Calculated properties

With PBE+rVV10L, we obtain for the (100) surface of AuCu2Sn (space group Ama2) (6.5 Å film) (remark: doubtful: it includes the strain energy of another functional's geometry) a surface energy σ of 1.01 J/m².
Calculations on the (001) surface of ZrTiO4 (space group P21) (15.4 Å film) with DFT-PBE yield a surface energy σ of 2.09 J/m².
With DFT-PBEsol, we obtain for the (001) surface of MgCuAl2 (space group Cmcm) (14.2 Å film) (remark: doubtful: it includes the strain energy of another functional's geometry) a surface energy σ of 1.59 J/m².
With DFT-PBE, we obtain for the (010) face of Nb₂CN (space group #59) (4.4 Å thin film) (remark: doubtful: it includes the strain energy of another functional's geometry) a surface energy σ of 1.28 J/m².
With PBE+D3, we obtain for the (110) face of SrZn₂Ag (space group #123) (12.1 Å thin film) (remark: doubtful: it includes the strain energy of another functional's geometry) a surface energy σ of 0.74 J/m².
With DFT-PBEsol, we obtain for the (010) surface of TlVO3 (space group Pbcm) (11.0 Å film) a surface energy σ of 0.22 J/m².
With PET-MAD-S 1.6 (machine-learned potential), we obtain for the (110) face of zinc-blende gallium bismuthide (8.9 Å thin film) a surface energy σ of 0.41 J/m².
Calculations on the (100) face of Sr₂HfSnO₆ (space group #87) (11.4 Å thin film) with DFT-PBEsol yield a surface energy σ of 1.29 J/m².
Calculations on the (110) face of chalcopyrite silver gallium sulfide (space group #122) (8.0 Å thin film) with PBE+D3(BJ) (remark: doubtful: it includes the strain energy of another functional's geometry) yield a surface energy σ of 0.62 J/m².
Calculations on the (100) face of B11 ZrAg (space group #129) (8.6 Å thin film) with DFT (LDA) (remark: doubtful: it includes the strain energy of another functional's geometry) yield a surface energy σ of 1.97 J/m².
Calculations on the (10-10) face of wurtzite indium phosphide (space group #186) (14.4 Å thin film) with DFT-PBE (remark: doubtful: it includes the strain energy of another functional's geometry) yield a surface energy σ of 0.51 J/m². As measured, InP (F-43m) has a surface energy of 0.86 J/m² (single crystal, (110) face, indentation bend fracture).
With PET-OMat-S (machine-learned potential), we obtain for the (110) face of Pb₂TeS (space group #123) (9.5 Å thin film) a surface energy σ of 0.15 J/m².
Calculations on the (001) face of rock-salt hafnium nitride (11.3 Å thin film) with DFT-PBE yield a surface energy σ of 1.47 J/m².
With DFT-PBEsol, we obtain for the (101) face of rutile (titanium dioxide) (5.0 Å thin film) a surface energy σ of 0.99 J/m². Measurements on TiO2 (rutile, P42/mnm) find a mean surface energy of 2.2 J/m² (calorimetry).
Calculations on the (11-20) surface of CdBe4S3Se2 (space group R3m) (7.2 Å film) with DFT-PBEsol yield a surface energy σ of 0.40 J/m².
Calculations on the (0001) face of hcp cobalt (10.1 Å thin film) with PW91 (remark: doubtful: it includes the strain energy of another functional's geometry) yield a surface energy σ of 2.13 J/m². When Co (β (HCP), P63/mmc) is measured, the mean surface energy is 2.1 J/m².